GGA-PBE predicts that TaNbV2O10 [Pm, No. 6] (remark: doubtful: the cell and its end members may not have kept one structure) has an enthalpy of mixing ΔH_mix from the Pmc21 end members TaVO5 and NbVO5 of 0.078 meV/atom.